Calculations on the La3B2N3 (110) surface (P2/m) with r2SCAN (remark: on (110), next to B and La) yield a dissociative adsorption energy of N2 (adjacent fragments) with the functional used in this run of -3.89 eV.